C16 Zr2Fe by r²SCAN → rms displacement along one axis at 298 K (Zr) 0.097 Å, rms displacement along one axis at 298 K (Fe) 0.102 Å
L21 Ni2HfSn by r²SCAN → resistivity rise at 300 K 0.35 % per K, resistivity at 77 K 7.7 μΩ cm, resistivity of 8nm wire along best of three axes at 300 K 51 μΩ cm, current weighted mean free path at 300 K 4.1 nm, Drude lifetime at 300 K 7.6 fs, electronic thermal conductivity by Wiedemann Franz at 300 K 20 W/(m K)